Computed values

At the RPBE//r2SCAN+rVV10 level, the reaction O-H* + (O)2Hf(NEtMe)2* → (O)3Hf(NEtMe)* + HNEtMe (later ligand exchange; following O-H* + Hf(NEtMe)4 → O-Hf(NEtMe)3* + HNEtMe and then O-H* + O-Hf(NEtMe)3* → (O)2Hf(NEtMe)2* + HNEtMe; the grafted Hf is bonded to two O of the surface) on amorphous SiO2 with 4.1 OH/nm² (1.45 nm² surface cell) (remark: not checked against measurements; one patch of a glass that a learned potential made) shows a ΔE_rxn (separated products, best site found) of -0.63 eV. At the r2SCAN+rVV10 on rev-vdW-DF2 geometries level, an ordered monolayer of the amine C8H19N (R-NH2 → RNH2*, R = octyl) on bare monoclinic HfO2(-111) substrate (molecules packed at 4.58 per nm², 2 to a cell) (remark: this kind of calculation missed its lab check; such changes were mostly too negative) shows a work function shift ΔΦ on coating (vacuum-level step, excluding band bending) of -2.74 eV. At the HSE06 ΔSCF on r2SCAN+rVV10 geometries level, a Ta atom (in Cl4Ta; bonded to 4 Cl, and to 2 O of the surface) of reacted TaCl5 (split into Cl4Ta (on In and O) and Cl (on Ga)) on amorphous InGaZnO4 with 6.9 OH per nm² (coverage 0.86 per nm²) (remark: its lab check passed, but had no case like this; one small patch, and a learned potential made the glass; the surface is metastable, as it has a lower form; its calibration, in a metal, may not carry over; other products may be lower; less sure for a transition metal in a compound) shows a Ta 4f7/2 core ionization energy (relative to the vacuum level of the surface with no adsorbate, calibrated using one experimental peak) of 31.45 eV. According to ωB97X-D3(BJ), gaseous Ga(OiPr)2⁺ (singlet, cation of: diisopropoxogallium) has a net Hirshfeld charge on the Ga atom of 0.80 e and a Hirshfeld charge on each isopropoxo ligand of 0.10 e.